Computed values

[LAK on r2SCAN geometries] amorphous InGaZnO4 of low density (4.75 g/cm³), O atom (bonded to 1 In, 1 Ga and 2 Zn; 2.70 Å from the defect) at interstitial H (charge -1; as H on metal; nearest metals Zn at 1.6 Å, In at 2.1 Å, Zn at 2.1 Å, Ga at 3.0 Å and In at 3.2 Å) (remark: such values missed their lab check; a learned potential made the glass; usually not the lowest form at this charge): ¹⁷O quadrupole coupling constant (C_Q) = 2.71 MHz